DFT results

| Compound | Symmetry | Case | Method | Remark | Result |
|---|---|---|---|---|---|
| β-Ga2O3 | C2/m | Bi on Ga's site, charge 0, on the Ga site with 6 O at 1.94 to 2.07 Å, atom: Bi with 6 O at 2.22 to 2.37 Å, part of the defect | r2SCAN ΔSCF | such values missed their lab check, which had only other elements; the frozen core may make Bi's shifts too large | initial-state contribution to the Bi 4f core-level shift relative to substitutional Bi on the Ga site in charge state +2 -2.23 eV |
| Mg at a Σ = 13 (320)[001] symmetric tilt GB in face-centred cubic Cu | - | area per solute atom of 0.69 nm² | GGA-PBEsol | the same calculation in r2SCAN missed its lab check | impurity segregation energy from substitutional solution in bulk copper, energetically most favourable site (negative if bound) -0.75 eV |